Formula  Symmetry  Functional  Result  experimental value
hexagonal K2SiF6  P63mc  r2SCAN meta-GGA  ΔH_f -3.42 eV atom⁻¹  K2SiF6 (Fm-3m): formation enthalpy -2956 kJ/mol (298 K)
BaFeCuAs2  P21/c, no. 14  r2SCAN meta-GGA  volume per atom 21.5 Å3/atom  -
LiBe2GaSe4  I-4  HSE06 hybrid DFT  volume per atom 19.7 Å3/atom  -
CrN  P-6m2, no. 187  r2SCAN meta-GGA  ΔH_f -0.53 eV atom⁻¹  CrN (Fm-3m): formation enthalpy -29 kcal/mol (298 K)